DFT results

## LaPt2Au10 (Fmmm)
DFT-r2SCAN results
unscreened Drude plasma energy: 4.50 eV
minimum Drude plasma frequency over polarization directions: 3.54 eV
plasmonic FOM (−Re ε/Im ε) at 633 nm: 0.22
percentage of solar radiation absorbed by an opaque slab: 38 %
daylight transmittance of a 10 nm film: 25 %
width of the hyperbolic frequency range: 0.00 eV

## copper palladium sulfide Cu5PdS4 (Pmmn)
DFT-r2SCAN results
unscreened Drude plasma energy: 2.91 eV
minimum Drude plasma frequency over polarization directions: 2.60 eV
first (lowest) plasmon energy: 18.62 eV
plasmonic FOM (−Re ε/Im ε) at 633 nm: 0.10
percentage of solar radiation absorbed by an opaque slab: 56 %
daylight transmittance of a 10 nm film: 69 %

## intermetallic Pt9Cu2Zn (P4/mmm)
DFT-r2SCAN results
unscreened Drude plasma energy: 5.52 eV
minimum Drude plasma frequency over polarization directions: 5.30 eV
first (lowest) plasmon energy: 21.32 eV
plasmonic FOM (−Re ε/Im ε) at 633 nm: 0.83
percentage of solar radiation absorbed by an opaque slab: 24 %
daylight transmittance of a 10 nm film: 20 %

## intermetallic PtCu3Zn (C2/m)
DFT-r2SCAN results
unscreened Drude plasma energy: 6.79 eV
minimum Drude plasma frequency over polarization directions: 6.41 eV
plasmonic FOM (−Re ε/Im ε) at 633 nm: 0.81
percentage of solar radiation absorbed by an opaque slab: 27 %
daylight transmittance of a 10 nm film: 33 %
width of the hyperbolic frequency range: 0.00 eV

## Ba3IrZn (P21/m)
r2SCAN+rVV10 results
unscreened Drude plasma energy: 2.01 eV
minimum Drude plasma frequency over polarization directions: 1.81 eV
first (lowest) plasmon energy: 6.92 eV
percentage of solar radiation absorbed by an opaque slab: 51 %
daylight transmittance of a 10 nm film: 36 %
width of the hyperbolic frequency range: 0.00 eV

## intermetallic Au5Ga4 (I4/m)
DFT-r2SCAN results
unscreened Drude plasma energy: 4.83 eV
minimum Drude plasma frequency over polarization directions: 4.62 eV
first (lowest) plasmon energy: 10.76 eV
plasmonic FOM (−Re ε/Im ε) at 633 nm: 0.57
percentage of solar radiation absorbed by an opaque slab: 30 %
daylight transmittance of a 10 nm film: 21 %

## Zr4InGeN2 (P-6m2)
DFT-r2SCAN results
unscreened Drude plasma energy: 4.19 eV
minimum Drude plasma frequency over polarization directions: 2.72 eV
first (lowest) plasmon energy: 14.76 eV
percentage of solar radiation absorbed by an opaque slab: 42 %
daylight transmittance of a 10 nm film: 24 %
width of the hyperbolic frequency range: 0.00 eV

## calcium gallium germanide Ca2GaGe (P2_1/m)
DFT-r2SCAN results
unscreened Drude plasma energy: 2.59 eV
minimum Drude plasma frequency over polarization directions: 1.58 eV
first (lowest) plasmon energy: 12.73 eV
percentage of solar radiation absorbed by an opaque slab: 57 %
daylight transmittance of a 10 nm film: 28 %
width of the hyperbolic frequency range: 0.22 eV

## PdAgZn14 (P4/mmm)
DFT-r2SCAN results
unscreened Drude plasma energy: 7.74 eV
minimum Drude plasma frequency over polarization directions: 7.24 eV
first (lowest) plasmon energy: 11.88 eV
plasmonic FOM (−Re ε/Im ε) at 633 nm: 1.4
percentage of solar radiation absorbed by an opaque slab: 19 %
daylight transmittance of a 10 nm film: 18 %

## intermetallic Sc2Mg2Ti (I4/mmm)
DFT-r2SCAN results
unscreened Drude plasma energy: 2.58 eV
minimum Drude plasma frequency over polarization directions: 1.86 eV
first (lowest) plasmon energy: 12.95 eV
plasmonic FOM (−Re ε/Im ε) at 633 nm: 0.37
percentage of solar radiation absorbed by an opaque slab: 37 %
daylight transmittance of a 10 nm film: 23 %

## intermetallic Sc6PdGa5 (Cmmm)
DFT-r2SCAN results
unscreened Drude plasma energy: 2.78 eV
minimum Drude plasma frequency over polarization directions: 2.25 eV
first (lowest) plasmon energy: 13.93 eV
percentage of solar radiation absorbed by an opaque slab: 45 %
daylight transmittance of a 10 nm film: 23 %
width of the hyperbolic frequency range: 0.00 eV

## HfRhAl2 (Cmcm)
DFT-r2SCAN results
unscreened Drude plasma energy: 4.15 eV
minimum Drude plasma frequency over polarization directions: 2.95 eV
first (lowest) plasmon energy: 18.22 eV
plasmonic FOM (−Re ε/Im ε) at 633 nm: 0.07
percentage of solar radiation absorbed by an opaque slab: 43 %
daylight transmittance of a 10 nm film: 27 %